DFT results

We ran RPBE ΔSCF on r²SCAN+rVV10 geometries on a surface Mo atom (bonded to 10 Mo, and to N of the adsorbate; 0.1 Å above the adsorbate-free surface's top heavy atom; one of 4 alike) beside reacted Mo(NtBu)2(NMe2)2 (split into C10H24MoN3 (on Mo) and C2H6N (on Mo)) on uncovered (110) face of molybdenum (coverage 0.65 per nm²) (remark: its lab check passed, but had no case like this; other products may be lower) and found that its core-level Mo 3d5/2 binding energy (from the Fermi level, calibrated to one measured line) is 227.79 eV and its core-level Mo 3d5/2 binding-energy shift (relative to the substrate's own line) is -0.11 eV.
We ran RPBE ΔSCF on r²SCAN+rVV10 geometries on a Mo atom (in Cl2MoO; bonded to O and 2 Cl, and to 3 Pt of the surface) of the adsorbed product of the step MoO2Cl2 → MoOCl2* + O* on uncovered (111) face of platinum (coverage 0.94 per nm²) (remark: its lab check passed, but had no case like this; the program warned about the relaxation's electronic state; its calibration, in a metal, may not carry over; the product may have lower forms; less sure for a transition metal in a compound) and found that its core-level Mo 3d5/2 binding energy (from the Fermi level, calibrated to one measured line) is 229.40 eV.